First-principles data

At the r2SCAN+D3(BJ) level, RhO₂F₆ (space group P1̄, no. 2) (at 4 GPa) shows a lowest zone-centre optic mode frequency (negative when imaginary) of 85.91 cm^-1.
At the EAM (force field) level, MgZr₂Ti (space group P4/mmm, no. 123) shows a lowest zone-centre optic mode frequency (negative when imaginary) of 92.37 cm^-1.
According to rVV10, PtNO2F6 (space group Cmmm) (at 2 GPa) has a lowest zone-centre optic mode frequency (negative when imaginary) of -36.84 cm^-1.
At the PBEsol level, Li₆AgAuO₂ (space group P6̄m2, no. 187) shows a lowest zone-centre optic mode frequency (negative when imaginary) of -49.92 cm^-1.